Computed values

GGA-PBEsol run on cubic CaH₂ (Fm-3m) finished: crystallographic density Dx = 1.808 g/cm^3, avg. NN distance rNN = 2.324 Å, unit-cell parameter a = 5.368 Å, minimum distance from Ca to any other atom = 2.324 Å [experiment: CaH2 (distorted PbCl2 type, Pnma): density = 1.9 g/cm³]
GGA-PBE run on rhombohedral Mg₃Mn₁₈Sn₇ (R3) finished: magnetic moment per atom = 0.75 μB/atom
MACE-MPA-0 (machine-learned potential) run on orthorhombic Ta₃W₂N₅ (Amm2) finished: G_Hill = 148.6 GPa, aggregate Young's modulus Y (VRH) = 398.0 GPa, isotropic Poisson ratio (VRH) = 0.339, longitudinal sound velocity vl (polycrystalline) = 6.255 km/s, speed of sound (shear waves, polycrystal) = 3.084 km/s, elastic-constant Debye temperature TD = 471.9 K
GGA-PBEsol run on MgZnSn4O10 (Amm2), +1% biaxial strain in the (001) plane finished: electron effective mass m* = 0.24 m_0